Calculated properties

We ran HSE06 on a Mn dopant on a Mg site in B1 MgO (charge +2, spin 3/2, about Oh symmetry, nucleus: Mn with 6 O at 1.93 Å, part of the defect and with the most spin) (remark: transition-metal guests' couplings missed their lab check; the orbital term is left out, and may be large) and found that its principal value of A(⁵⁵Mn) with the smallest absolute value is -122 MHz, its ⁵⁵Mn A-tensor principal component (middle by magnitude) is -122 MHz, its ⁵⁵Mn hyperfine matrix eigenvalue with the largest absolute value is -122 MHz and its core-polarisation part of the ⁵⁵Mn Fermi contact term is -258 MHz.
When an In atom (bonded to 5 O; 2.97 Å from the defect) at an O vacancy with one H 4.4 Å away (charge +1; as H on metal; the missing O was bonded to 1 In and 2 Ga; the metals nearest to the vacant site are Ga at 2.1 Å, Ga at 2.5 Å, In at 2.7 Å, In at 3.1 Å and Ga at 3.2 Å) in amorphous In-Ga oxide (In:Ga = 2:1) is calculated with HSE06 on r2SCAN geometries (remark: such values missed their lab check, which had only other elements; a learned potential made the glass), the ¹¹⁵In quadrupolar coupling constant C_Q is 276 MHz.
When an F atom (bonded to C, and to Hf of the surface) of intact adsorbed CH3F on hydroxylated m-HfO2(-111) slab with 2.3 singly coordinated and 2.3 bridge-bonded OH groups per nm² of surface (0.76 nm⁻² coverage) is calculated with HSE06 ΔSCF on r2SCAN+rVV10 geometries (remark: its lab check passed, but had no case like this), the F 1s binding energy (referenced to the vacuum level of the adsorbate-free surface, calibrated to one measured line) is 692.48 eV.
We ran RPBE on rescaled rev-vdW-DF2 geometries on outward hydrogen transport at the (10-10)-oriented ruthenium surface (H coverage 10.1 atoms/nm² (7 per cell), most weakly bound atom moving from its most stable subsurface site (depth ≤ 2.15 Å) to its most stable surface site, the rest staying adsorbed) (remark: not checked against measurements) and found that its effective barrier for the overall process, ZPE not included is 0.14 eV.
When the P–H complex (P_Si–H_i) in zircon (ZrSiO4) (charge -1, spin 1/2, about C1 symmetry, nucleus: O with 1 Si at 1.61 Å and 2 Zr at 2.20 to 2.22 Å, 2.22 Å from the atom with the most spin) is calculated with DD-PBE0 on HSE06 geometries (remark: this charge is never the stable one; the sign means little, as η is near 1), the nuclear quadrupole coupling constant of ¹⁷O is 2.69 MHz.
We ran r2SCAN+rVV10 on a slab of Pca2_1 Hf0.5Zr0.5O2(111) in contact on both sides with the (111) surface of short-circuited platinum electrodes (6 cation planes thick, ordered alloy, fcc Pt strained to fit the film, abrupt single-domain model, polarization counted from cubic fluorite, with Al in place of all the outermost cations and 1/2 O removed for each outermost cation at its top interface, polarized away from the top interface, at the interface that the polarization points away from) (remark: not checked against measurements; an electrode reconstructed; the film reconstructed here) and found that its surface density of contacts between the film's O and the electrode's Pt is 8.8 per nm², its min. contact length (film O to electrode Pt) is 2.04 Å, its interatomic distance averaged over O(film)···Pt(electrode) contacts is 2.18 Å, its surface density of contacts between the film's Al and the electrode's Pt is 8.8 per nm², its min. contact length (film Al to electrode Pt) is 2.43 Å and its interatomic distance averaged over Al(film)···Pt(electrode) contacts is 2.84 Å.
We ran rev-vdW-DF2 on Ni(CH2CHCH2)Cp adsorbed on Si-terminated NiSi2(111) precovered with 7.8 Cl per nm² (A = 1.15 nm²) (remark: this method missed its lab check on clean surfaces) and found that its ΔEf (ref. gaseous Ni(C3H5)(C5H5)) is -0.66 eV.
We ran RPBE on r2SCAN geometries on the recoil ejection of O from the surface of O/Al(110) at a coverage of 2.2 atoms/nm² (outermost surface O, 3-fold coordinated to Al, kicked straight out along the normal, lateral cell area 0.90 nm², 0 K) (remark: the same calculation in r2SCAN missed its lab check on differences between elements' cohesive energies) and found that its ΔE for removal of neutral O to infinity (all atoms frozen) is 6.83 eV.